Q: What does r²SCAN give for a neutral Ta-site vacancy (VTa) in TaTi3C4 in Cmmm (48-atom cell, from the pure elements) (remark: doubtful)?
A: The defect formation energy is 7.90 eV.

Q: What does r2SCAN+D3(BJ) give for a P substitutional on S (PS) (site 2 of 3) in Sr2ZnS3 in Pnma (1 in 24)?
A: The net spin magnetisation per cell is 1 Bohr magnetons and the highest spin moment of any atom is 0.419 Bohr magnetons.

Q: What does PBE0 give for BaSr3Pd4Te4 in C2?
A: The computed band gap Eg is 1.41 eV.

Q: What does r²SCAN give for Zr3NbN3 in Cmcm?
A: The near-Fermi-level density of states (DOS, window half-width ≈ 0.4 eV) is 0.445 states/eV per atom.